* gaseous SiH2(PMe3)⁺, doublet, cation of: dihydrido(trimethylphosphine)silicon: ωB97X-D3(BJ) Si–H distance (center to ligand) 1.481 Å, Si–P distance 2.254 Å, hydrogen–silicon–hydrogen angle 115 degrees, hydrogen–silicon–phosphorus angle 107 degrees
* homogeneous gas reaction SiH4 + H → SiH3 + H2 (abstraction by H): ωB97X-D3(BJ) length of the first reactant's silicon–hydrogen bond undergoing reaction 1.48 Å, Mayer's bond order for the reacting silicon-hydrogen bond in the first-listed reactant 0.96, Hirshfeld charge q_Si in reactant 1 0.29 e
* Si(GeH3)2F-H in water, starting structure, before any attack on the bond at the dash: B3LYP-D4/C-PCM Si–H(leaving group) distance 1.486 Å
* second transition state in the aqueous oxidation of the Si-H bond of Si(SiH3)2(OH)-H (a cluster model of silicon) by HO2⁻, 3 further explicit waters, etchant at 1 mol/L, multistep oxidation; at this point: H-O forms, Si-H breaks, O-O breaks and H transfer: B3LYP-D4/C-PCM Si–H(leaving group) distance 1.625 Å, magnitude of the imaginary frequency ν‡ 629 1/cm
* first intermediate in the aqueous cleavage of the Si-H bond of SiH2(SiH3)-H (a cluster model of silicon) by OH⁻, 3 further explicit waters, etchant at 1 mol/L, associative path; at this point: adduct: B3LYP-D4/C-PCM Si–H(leaving group) distance 1.498 Å, d(Si–O) of the new bond 1.915 Å, angle of the new bond relative to the bond to the leaving group 85 degrees
* first transition state in the aqueous cleavage of the Si-H bond of Si(OH)-H on an edge of a ten-atom cage cut from silicon and capped with H, as on a (100) face (a cluster model of silicon) by HF, 3 further explicit waters, etchant at 1 mol/L, associative path; at this point: Si-F forms and 2 H transfers: B3LYP-D4/C-PCM Si–H(leaving group) distance 1.492 Å, magnitude of the imaginary frequency ν‡ 368 1/cm, forming Si–F bond distance 1.913 Å, entering group–reaction centre–leaving group angle 85 degrees
* gaseous SiH(NCO)⁻, doublet, anion of: hydrido(isocyanato)silicon: ωB97X-D3(BJ) Si–H distance 1.540 Å, Si–N distance 1.838 Å, hydrogen–silicon–nitrogen angle 94 degrees
* the intermediate in the aqueous cleavage of the Si-H bond of Si(OSiH3)3-H (a cluster model of silicon's native oxide) by HO2⁻ (keeping its O-O bond), 3 further explicit waters, etchant at 1 mol/L, associative path; at this point: adduct: B3LYP-D4/C-PCM Si–H(leaving group) distance 1.486 Å